Computed values

* Sc2PSe [Pmmn, no. 59]: r2SCAN Debye characteristic temperature from elastic data 474.3 K
* Ag3Co3W2 [Amm2, no. 38], at 5 GPa: PBEsol cell volume per atom 13.7 Å^3/atom